DFT results

formula; space group; system; method; result
Ba2Mg2TiP4; P42/mcm; -; r²SCAN+rVV10; "density 3.59 g/cm³; energy above competing phases 82 meV/atom; cohesive energy 4.14 eV/atom"
monoclinic Ag2HgSiTeS3; Cm, #8; (010) facet; r²SCAN+rVV10; surface energy 0.46 J/m2